{"compound": "monoclinic ordered YSc0.5In0.5N2", "space_group": "P2/m", "system": "-2.4% biaxial (001) strain at constant perpendicular cell length", "method": "PBEsol", "hole mass (harmonic mean over directions) [m_e]": 0.423, "energy relative to the unstrained cell [meV/atom]": 22.70, "mean in-plane stress, positive in tension [GPa]": -11.95}
{"compound": "triclinic ordered Sn0.25Si0.5Ge0.25O2", "space_group": "P-1", "method": "LDA+U", "hole mass (harmonic mean over directions) [m_e]": 1.345}
{"compound": "TiSiO4", "space_group": "I-4", "method": "r2SCAN", "hole mass (harmonic mean over directions) [m_e]": 1.652}
{"compound": "monoclinic YScSi2O7", "space_group": "C2", "system": "+3.6% biaxial (001) strain at constant perpendicular cell length", "method": "PBEsol", "hole mass (harmonic mean over directions) [m_e]": 2.207, "energy relative to the unstrained cell [meV/atom]": 32.02, "mean in-plane stress, positive in tension [GPa]": 10.97}
{"compound": "cubic Ba2CaTeO6", "space_group": "Fm-3m", "system": "at 6 GPa", "method": "PBEsol", "remark": "doubtful", "hole mass (harmonic mean over directions) [m_e]": 1.387}
{"compound": "tetragonal ordered PbHf0.5Ti0.5O3", "space_group": "P4mm", "system": "biaxially strained by +1.6% in the (001) plane", "method": "PBEsol", "hole mass (harmonic mean over directions) [m_e]": 0.569}
{"compound": "GaAl3O6", "space_group": "R3", "system": "+1.2% biaxial strain in the (0001) plane", "method": "PBE+D3", "hole mass (harmonic mean over directions) [m_e]": 1.881}
{"compound": "Zn2PbTe3", "space_group": "P3m1", "method": "rev-vdW-DF2", "hole mass (harmonic mean over directions) [m_e]": 0.419}
{"compound": "monoclinic Si2GeN4", "space_group": "P2_1/m", "system": "+1% [010] uniaxial strain", "method": "GFN1-xTB (tight binding)", "hole mass (harmonic mean over directions) [m_e]": 2.046, "energy relative to the unstrained cell [meV/atom]": 1.046, "uniaxial stress, positive in tension [GPa]": 2.940}
{"compound": "monoclinic lithium niobate", "space_group": "C2/m", "system": "biaxially strained by +0.5% in the (001) plane", "method": "PBE", "hole mass (harmonic mean over directions) [m_e]": 1.524}
{"compound": "monoclinic ordered Zr0.5Ti0.5O2", "space_group": "Pc", "method": "r2SCAN", "remark": "doubtful", "hole mass (harmonic mean over directions) [m_e]": 2.903}
{"compound": "SnGeSi4N8", "space_group": "R3m", "method": "GFN1-xTB (tight binding)", "hole mass (harmonic mean over directions) [m_e]": 0.793, "shear modulus (Hill average) [GPa]": 162.4, "Young's modulus (Hill average) [GPa]": 388.2, "elastic constant C11 [GPa]": 424.5, "elastic constant C12 [GPa]": 94.30}
{"compound": "cubic calcium zirconate", "space_group": "Pm-3m", "method": "LDA", "remark": "doubtful", "hole mass (harmonic mean over directions) [m_e]": 1.226}
{"compound": "B-Ta2O5", "space_group": "C2/c", "method": "PBEsol", "hole mass (harmonic mean over directions) [m_e]": 3.870}
{"compound": "monoclinic ordered CsGeCl1.5Br1.5", "space_group": "Cm", "system": "at 1 GPa", "method": "r²SCAN+D3(BJ)", "hole mass (harmonic mean over directions) [m_e]": 0.060}
{"compound": "tetragonal ordered Zr0.5Ti0.5CoSb", "space_group": "P-4m2", "method": "r2SCAN", "hole mass (harmonic mean over directions) [m_e]": 1.123}
{"compound": "cubic LaPbAlSnO6", "space_group": "F-43m", "method": "PBE", "remark": "doubtful", "hole mass (harmonic mean over directions) [m_e]": 1.432}
{"compound": "monoclinic ordered InGa0.5Al0.5O3", "space_group": "Cm", "method": "LDA", "hole mass (harmonic mean over directions) [m_e]": 2.521}
{"compound": "monoclinic ordered Mg0.25Cd0.5Zn0.25O", "space_group": "Pm", "method": "PBE+D4", "hole mass (harmonic mean over directions) [m_e]": 0.399}
{"compound": "orthorhombic tin monosulfide", "space_group": "Cmcm", "system": "cell parameters taken from SnSe", "experiment": "unstrained SnS (orthorhombic, Pnma): hole mass 0.95 m_e (density-of-states)", "method": "rev-vdW-DF2", "hole mass (harmonic mean over directions) [m_e]": 0.179}
{"compound": "Ge4SnSiN8", "space_group": "R3m", "system": "-0.5% biaxial strain in the (0001) plane", "method": "r2SCAN", "hole mass (harmonic mean over directions) [m_e]": 0.720, "energy relative to the unstrained cell [meV/atom]": 0.980, "mean in-plane stress, positive in tension [GPa]": -3.106}
{"compound": "cubic ordered Rb0.5K0.5CaF3", "space_group": "Fm-3m", "system": "under uniaxial strain of +3% in the [001] direction, other dimensions fixed", "method": "r²SCAN+D4", "remark": "doubtful", "hole mass (harmonic mean over directions) [m_e]": 3.791}
{"compound": "Al2BN3", "space_group": "P3m1", "system": "at 2 GPa", "method": "PBE", "hole mass (harmonic mean over directions) [m_e]": 0.836}
{"compound": "6H-silicon carbide", "system": "biaxially strained by +2.4% in the (11-20) plane", "experiment": "unstrained SiC (6H, P63mc): hole mass 1 m_e", "method": "PBEsol", "hole mass (harmonic mean over directions) [m_e]": 0.632, "energy relative to the unstrained cell [meV/atom]": 19.74, "mean in-plane stress, positive in tension [GPa]": 12.32}